trigonal PtSb2 (space group P-3m1); PBE+D3(BJ); near-Fermi-level density of states (DOS, window half-width ≈ 0.2 eV) 0.508 states/eV per atom; average v_F 9.995 10⁵ m/s
FeI2, 2D form, uniaxial ε = -2% along the shortest lattice translation; GGA-PBEsol; workfunction 4.83 eV
W3Cr5 (space group Cmm2); DFT-LDA (remark: doubtful: it includes the strain energy of another functional's geometry); formation energy from the elements 0.14 eV per atom
W3MoGeSi7 (space group I4mm); GGA-PBE; volume 13.8 Å³ per atom
tetragonal Hf2O8SiSn (space group I-4m2); GGA-PBE; Debye temperature Θ_D from the average sound velocity 425.7 K
monoclinic IrO8Ru2Ti (space group P2/m), uniaxial [100] strain of +0.8%; vdW-DF2; near-Fermi-level density of states (DOS, window half-width ≈ 0.4 eV) 0.625 states/eV per atom; ΔE vs. the undeformed cell 0.219 meV atom⁻¹; uniaxial stress (tension positive) 0.724 GPa
InAlPSb (space group P3m1); DFT-LDA; formation energy from the elements -0.20 eV per atom
orthorhombic Si2Sn (space group Imm2); DFT-LDA; calculated direct band gap 0.577 eV